We ran rev-vdW-DF2//r2SCAN+rVV10 on the reaction Hf(NMe2)4 → C8H23HfN4* + H* (by C-H scission; Hf(NMe2)4 = tetrakis(dimethylamido)hafnium) at a full inhibitor layer of 1-hexene (bound by BuCHCH2 → C6H11* + ½ H2; 4.4 per nm²) on clean ruthenium (0001) surface (simulation cell cross-section 1.57 nm²) (remark: not checked against measurements; the inhibitors move aside, over an unknown barrier) and found that its transition-state energy (relative to the separated reactants) is 2.21 eV, its activation barrier (from the adsorbed state) is 2.79 eV, its shift of the transition-state energy by the inhibitor (inhibited less uninhibited surface, each at its best site) is 5.04 eV and its reaction energy (from the separated reactants to the adsorbed products) is 1.52 eV.

We ran RPBE//r2SCAN+rVV10 on the reaction MoO2Cl2 → MoOCl2* + O* on Cl-covered Cu(100) (θ = 0.5 ML, fourfold hollow, c(2×2)) (simulation cell cross-section 1.01 nm²) (remark: r2SCAN+rVV10 missed its lab check on barriers) and found that its activation barrier (from the adsorbed state) is 2.78 eV and its transition-state energy (relative to the separated reactants) is 3.08 eV.

We ran r2SCAN+rVV10 on the reaction [C4H9S]* + HfCl4 → Cl* + [C4H9S]HfCl3* at a full inhibitor layer of butanethiol (bound by BuSH + OH* → C4H9S* + H2O; 3.8 per nm²) on hydroxylated monoclinic HfO$_{2}$($\bar{1}$11) surface with 2.3 terminal and 2.3 bridging OH groups per nm² (simulation cell cross-section 1.31 nm²) (remark: not checked against measurements) and found that its reaction energy (from the separated reactants to the separated products) is 0.45 eV.

When the reaction O-H* + CCTBA → O-Co2(CO)6(C6H10·H)* (CCTBA = dicobalt hexacarbonyl tert-butylacetylene) on methyl-functionalized amorphous SiO$_{2}$ (model of SiOCH) with 2.8 Si-CH$_{3}$/nm² and 1.4 OH/nm² (1.45 nm² slab cell, gas phase at 10 Pa) is calculated with transition-state theory on r2SCAN+rVV10 (remark: this method missed its lab check on sticking probabilities; a lower path may exist; one patch of a glass that a learned potential made; the slab may have a lower form; with estimated vibrations), the log10 of the prefactor of the reaction from the adsorbed state in s⁻¹ (250 °C) is 11.4 and the log10 of the rate constant of the reaction from the adsorbed state in s⁻¹ (250 °C) is -8.3.

We ran HSE06-D3(BJ)//r2SCAN+rVV10 on the reaction Ru(tmm)(CO)3 → Ru(tmm)(CO)2* + CO (Ru(tmm)(CO)3 = tricarbonyl(trimethylenemethane)ruthenium) on 2×1-reconstructed Ge(100) with both atoms of each dimer terminated by one H apiece (simulation cell cross-section 1.28 nm²) (remark: r2SCAN+rVV10 missed its lab check on barriers) and found that its activation barrier (from the adsorbed state) is 1.60 eV and its transition-state energy (relative to the separated reactants) is 1.06 eV.

When the reaction Ru(chd)(CO)2* + H2 → RuH(CO)2(chd·H)* on amorphous MoO3 with 4.1 OH per nm² (a model of molybdenum's native oxide), carrying the product of Ru(chd)(CO)3 → Ru(chd)(CO)2* + CO (1.46 nm² slab cell, gas phase at 10 Pa) is calculated with transition-state theory on optB88-vdW//r2SCAN+rVV10 (remark: not checked against measurements; its electronic state is in doubt; one patch of a glass that a learned potential made; the precursor's own reaction is doubtful; with estimated vibrations), the log10 of the rate constant of the reaction from the adsorbed state in s⁻¹ (250 °C) is 4.8.

We ran transition-state theory on HSE06-D3(BJ)//r2SCAN+rVV10 on MoO2Cl2 adsorbed on a full inhibitor layer of butylphosphonic acid (bound by BuPO3H2 → PC4H10O3* + H*; 2.8 per nm²), less one molecule per cell, on w-CoO(0001) with a bridging OH density of 5.7 × 10¹⁴ cm⁻² (Co native oxide model) (1.40 nm² slab cell, gas phase at 10 Pa) (remark: not checked against measurements; with estimated vibrations) and found that its log10 of the equilibrium fractional coverage by the intact molecule, ignoring reactions (400 °C) is 0.0.

When the reaction N-H* + MoOCl4 → N-MoOCl3* + HCl on TiN(111) with NH adsorbed at full coverage in the would-be N positions of the next layer (simulation cell cross-section 0.93 nm²) is calculated with rev-vdW-DF2//r2SCAN+rVV10 (remark: r2SCAN+rVV10 missed its lab check on barriers; crowded by its periodic images; its electronic state is in doubt; the adsorbed molecule is an ion; the path was followed in a higher electronic state; the saddle may be that of another motion), the activation barrier (from the adsorbed state) is 2.17 eV.

We ran r2SCAN+rVV10 on MoO2Br2 adsorbed on bare W(110) (1.13 nm² cell) (remark: a lower, reacted state exists) and found that its change in the cell's dipole moment on adsorption (positive if its positive end points outward) is 0.22 e Å, its change in work function on adsorption is -0.36 eV, its zero-point correction to the adsorption energy is 0.01 eV and its harmonic entropy of adsorption (250 °C, 1 bar) is -200 J/(mol K).

When the reaction [C4H9S]* + AlCl3 → Cl* + [C4H9S]AlCl2* at a full inhibitor layer of butanethiol (bound by BuSH → C4H9S* + ½ H2; 5.9 per nm²), less one molecule per cell, on bare Mo(110) (1.54 nm² cell) is calculated with rev-vdW-DF2//r2SCAN+rVV10 (remark: not checked against measurements; the top may be a constrained point on the way into the layer), the transition-state energy (relative to the separated reactants) is 0.09 eV.

When the reaction O-H* + Mo(PhEt)2 → O-Mo(PhEt)(PhEt·H)* (Mo(PhEt)2 = bis(ethylbenzene)molybdenum) on amorphous Si$_{2}$N$_{2}$O substrate exposing 1.7 NH$_{2}$, 3.4 OH and 3.4 NH sites per square nanometer (simulation cell cross-section 1.18 nm²) is calculated with ωB97M-V//r2SCAN+rVV10 (remark: not checked against measurements; its edge-sharing tetrahedra may be unusually reactive; one patch of a glass that a learned potential made; the slab has a lower form), the reaction energy (from the separated reactants to the adsorbed products) is -0.19 eV.

When the reaction N-H* + HfCl4 → N-HfCl3* + HCl at a full inhibitor layer of (3-aminopropyl)triethoxysilane (bound by APTES → SiC9H22NO3* + H*; 1.7 per nm²) on amorphous Si$_{3}$N$_{4}$ with 4.3×10¹⁴ cm⁻² NH$_{2}$ and 4.3×10¹⁴ cm⁻² NH (simulation cell cross-section 1.16 nm²) is calculated with r2SCAN+rVV10 (remark: one patch of a glass that a learned potential made; the reference layer relaxed to a lower form; the slab has a lower form), the Bader charge of the reacting H atom at the transition state is 0.31 e, the Bader charge of the reacting Hf atom at the transition state is 2.48 e and the Bader charge of the reacting Cl atom at the transition state is -0.33 e.

We ran transition-state theory on optB88-vdW//r2SCAN+rVV10 on the reaction O-H* + Ru(EtCp)(NC4H4) → O-Ru(NC4H4)* + EtCpH (Ru(EtCp)(NC4H4) = (ethylcyclopentadienyl)(pyrrolyl)ruthenium) on monoclinic ZrO$_{2}$($\bar{1}$11), hydroxylated (4.5 bridging OH per nm²) (1.33 nm² slab cell, gas phase at 10 Pa) (remark: r2SCAN+rVV10 missed its lab check on sticking probabilities; a higher saddle may lie on the way; an upper limit) and found that its log10 of the net rate per site in s⁻¹, ignoring competing reactions (150 °C) is -11.0, its log10 of the net rate per site in s⁻¹, ignoring competing reactions (250 °C) is -5.4, its log10 of the net rate per site in s⁻¹, ignoring competing reactions (350 °C) is -3.2 and its log10 of the net rate per site in s⁻¹, ignoring competing reactions (450 °C) is -2.5.

We ran transition-state theory on HSE06-D3(BJ)//r2SCAN+rVV10 on the reaction N-H* + MoCl5 → N-MoCl4* + HCl at a full inhibitor layer of butanethiol (bound by BuSH + NH2* → C4H9S* + NH3; 3.4 per nm²), less one molecule per cell, on Si(100)-(2×1), with one NH2 and one H on each dimer, and every NH2 on the same side of the row (1.18 nm² cell, gas at 10 Pa) (remark: not checked against measurements; from a constrained structure, not a true saddle; the products lie above the transition state; with estimated vibrations) and found that its log10 of the net rate per site in s⁻¹, ignoring competing reactions (250 °C) is 3.8, its log10 of the net rate per site in s⁻¹, ignoring competing reactions (400 °C) is 2.7 and its log10 of the net rate per site in s⁻¹, ignoring competing reactions (550 °C) is 1.8.